First-principles data

| compound | symmetry | system | theory | result | experimental value |
|---|---|---|---|---|---|
| (110)-oriented Ge1 Si1 W1 surface | I4mm | film thickness 11.5 Å | r2SCAN meta-GGA | work function 4.3 eV | - |
| ferroelectric LiNbO3 | R3c | - | DFT (PBEsol) | static dielectric constant κ 39 | static permittivity 28 (single crystal, 298 K, component along modulating field) |